{"compound": "RbAuI2Br2", "space_group": "P2_1/c", "method": "r²SCAN+rVV10", "electric field gradient Vzz at Au [×10²¹ V/m²]": 8.43, "EFG asymmetry parameter η at the Au site": 0.35}
{"compound": "CuAu-ordered CuInSe2", "system": "holes in the valence band", "method": "HSE06 + spin-orbit coupling", "max. power factor/τ (T = 300 K) [×10¹⁰ W/(m K² s)]": 9.8, "max. power factor/τ (T = 600 K) [×10¹⁰ W/(m K² s)]": 33, "max. power factor/τ (T = 900 K) [×10¹⁰ W/(m K² s)]": 62}
{"compound": "Ce7IrBr12", "space_group": "R-3", "system": "193Ir Mössbauer effect", "method": "DFT (r2SCAN)", "Ir Mössbauer ΔEQ [mm/s]": 4.83, "electric field gradient Vzz at Ir [×10²¹ V/m²]": 31.3, "EFG asymmetry parameter η at the Ir site": 0.11}
{"compound": "ScCo8", "space_group": "I4/mmm", "method": "r²SCAN + spin-orbit coupling", "m_orb(Sc) for M ∥ c [μ_B]": -0.009, "Sc orbital moment for magnetization along the a axis [μ_B]": -0.013}
{"compound": "Sm3GaC", "space_group": "Pm-3m", "method": "DFT (r2SCAN)", "formation energy [eV atom⁻¹]": -0.45}
{"compound": "Ba2OSe", "space_group": "Pmn2_1", "system": "oxygen self-interstitial (O_i), defect formation energy minimized over growth conditions", "method": "r²SCAN+rVV10 with HSE06 band edges", "remark": "further charges may be stable", "formation energy ΔEf with the Fermi level at the center of the bandgap [eV]": 0.67}
{"compound": "MgGaCrS4", "space_group": "Imma", "method": "r²SCAN + spin-orbit coupling", "Cr orbital moment for magnetization along the b axis [μ_B]": -0.017, "m_orb(Cr) for M ∥ c [μ_B]": -0.017}
{"compound": "Sr7Ca2", "space_group": "P-31m", "method": "DFT (r2SCAN)", "shortest Sr–Ca bond length [Å]": 4.19, "shortest Sr–Sr distance [Å]": 4.21}
{"compound": "Sr2MnGaTe5", "space_group": "Cmc2_1", "method": "r²SCAN+rVV10", "per-axis rms displacement of Sr atoms from equilibrium at 298 K [Å]": 0.134, "per-axis rms displacement of Mn atoms from equilibrium at 298 K [Å]": 0.136, "per-axis rms displacement of Ga atoms from equilibrium at 298 K [Å]": 0.120, "per-axis rms displacement of Te atoms from equilibrium at 298 K [Å]": 0.126}
{"compound": "MgCu2/CdZnTe2 (001) contact", "method": "DFT (r2SCAN)", "interface energy E_int [J/m2]": 0.50}
{"compound": "CrTaO4", "space_group": "P2_1/c", "method": "r²SCAN + spin-orbit coupling", "orbital magnetic moment of chromium with spins along [0.11 0 1] [μ_B]": -0.029}
{"compound": "Sm2Tl", "space_group": "Pmmn", "method": "DFT (r2SCAN)", "energy above the convex hull [meV per atom]": 5, "formation energy per atom including spin-orbit coupling [eV atom⁻¹]": -0.425}
{"compound": "Ba3Au2Zn", "space_group": "P4/mmm", "system": "197Au Mössbauer spectrum", "method": "DFT (r2SCAN)", "Au Mössbauer ΔEQ [mm/s]": -0.43, "electric field gradient Vzz at Au [×10²¹ V/m²]": -4.05, "EFG asymmetry parameter η at the Au site": 0.00}
{"compound": "inverse perovskite Sm3InN", "method": "DFT (r2SCAN)", "formation energy [eV atom⁻¹]": -1.10}
{"compound": "Ti/H-terminated diamond (100) contact", "method": "DFT (r2SCAN)", "interface energy E_int [J/m2]": 2.32}
{"compound": "anatase TiO2", "space_group": "I41/amd", "system": "W on Ti's site, in the growth that favours it most", "method": "r²SCAN with HSE06 band edges", "remark": "further charges may be stable", "E_f(q = +2, EF = E_VBM) [eV]": -6.42}
{"compound": "La8Co3Ir", "space_group": "Cm", "system": "193Ir Mössbauer spectrum", "method": "DFT (r2SCAN)", "Ir Mössbauer ΔEQ [mm/s]": 1.43, "electric field gradient Vzz at Ir [×10²¹ V/m²]": 9.21, "EFG asymmetry parameter η at the Ir site": 0.18}
{"compound": "BeSeO3·H2O", "space_group": "P212121", "system": "at 300 K", "method": "DFT (r2SCAN)", "lattice thermal conductivity (κl) along [100] [W m⁻¹ K⁻¹]": 1.8, "κ_lat (b axis) [W m⁻¹ K⁻¹]": 2.9, "lattice thermal conductivity along [001] [W m⁻¹ K⁻¹]": 2.9}
{"compound": "UPtGe", "space_group": "Pnma", "method": "DFT (r2SCAN)", "electric field gradient Vzz at Pt [×10²¹ V/m²]": 18.2, "EFG asymmetry parameter η at the Pt site": 0.41, "EFG asymmetry parameter η at the Ge site": 0.19}
{"compound": "SrAuBi3", "space_group": "Pmn21", "method": "r²SCAN+rVV10", "Au quadrupolar coupling constant CQ (absolute value) [MHz]": 82.4, "highest-frequency Au NQR line [MHz]": 46.7}
{"compound": "Pd2Au", "space_group": "C2/c", "method": "DFT (r2SCAN)", "K0 [GPa]": 170}
{"compound": "CaIn5Ga", "space_group": "P4/mmm", "method": "DFT (r2SCAN)", "energy above the convex hull [meV per atom]": 70}
{"compound": "ThRuHg", "space_group": "Cmcm", "method": "DFT (r2SCAN)", "electric field gradient Vzz at Th [×10²¹ V/m²]": -23.1, "EFG asymmetry parameter η at the Th site": 0.40, "Th quadrupolar coupling constant CQ (absolute value) [MHz]": 1739, "highest-frequency Th NQR line [MHz]": 507}
{"compound": "Zn2VN3", "space_group": "Cmc21", "system": "interstitial H", "method": "DD-RSH-CAM", "(+/0) donor level above the valence band [eV]": 2.23, "(+/0) donor level below the conduction band [eV]": 0.53}
{"compound": "TiSnO4", "space_group": "Cm", "system": "antimony-on-tin substitution (Sb_Sn), 2a site, fractional coordinates 0.68, 0, 0.65, growth limit where the defect forms most readily", "method": "r²SCAN with HSE06 band edges", "formation energy ΔEf with the Fermi level at the center of the bandgap [eV]": -1.01}
{"compound": "Pnma Cd2GeAs4 (001) grown on P4_12_12 TeO2 (100)", "method": "r²SCAN+rVV10 with HSE06 band edges", "valence-band offset (Cd2GeAs4 minus TeO2) [eV]": 2.23, "conduction-band offset (Cd2GeAs4 minus TeO2) [eV]": -1.16}
{"compound": "LaPt2", "space_group": "P6/mmm", "method": "r²SCAN + spin-orbit coupling", "m_orb(Pt) for M ∥ c [μ_B]": 0.043, "Pt orbital moment for magnetization along the a axis [μ_B]": 0.018}
{"compound": "Fm-3m Pt (111) on I-42d SiO2 (101)", "method": "r²SCAN+rVV10", "interfacial dipole [eV]": -0.28}
{"compound": "Sr2RuAuN", "space_group": "P4/mmm", "method": "DFT (r2SCAN)", "electric field gradient Vzz at Au [×10²¹ V/m²]": 5.89, "EFG asymmetry parameter η at the Au site": 0.00, "Au quadrupolar coupling constant CQ (absolute value) [MHz]": 77.9, "highest-frequency Au NQR line [MHz]": 39.0}
{"compound": "I-42d MgGeP2 (101) grown on I-42d CuAlSe2 (101), lattice match 2", "method": "r²SCAN+rVV10 with HSE06 band edges", "remark": "this method missed its lab check", "valence-band offset (MgGeP2 minus CuAlSe2) [eV]": -0.07, "conduction-band offset (MgGeP2 minus CuAlSe2) [eV]": -0.29}
{"compound": "Hf2ZrTaCo8", "space_group": "R3m", "method": "r²SCAN + spin-orbit coupling", "magnetocrystalline anisotropy constant [MJ/m³]": 0.060, "MAE [meV per magnetic atom]": 0.0076}
{"compound": "Li2IrO3", "space_group": "C2/c", "method": "DFT (r2SCAN)", "hole effective mass at 7 degrees from the crystallographic c direction [m_e]": 7.8, "hole effective mass at 7° from the normal to the bc plane [m_e]": 16, "hole effective mass along b [m_e]": 22}